Cs3Rb (Fm-3m) (-2% biaxial strain in the (111) plane) was studied in r2SCAN, where its density of electronic states g(E) within roughly 0.2 eV on either side of the Fermi level equals 0.988 states/eV per atom and its ⟨vF⟩ equals 4.616 10⁵ m/s.
GeSi2O6 (C222) (+2.4% biaxial strain in the (100) plane) was studied in rigid-ion Morse (force field), where its strain energy Es equals 10.32 meV per atom and its mean in-plane stress σ∥ (positive = tensile) equals 4.639 GPa.
rhombohedral LiAgSbNi3O8 (R3m) was studied in r2SCAN (remark: doubtful: it includes the strain energy of another functional's geometry), where its E_f equals -1.24 eV/atom.
HfZrO4 (P-4m2) (+4.5% biaxial strain in the (001) plane, other dimensions held) was studied in PBEsol, where its calculated minimum direct band gap equals 3.529 eV.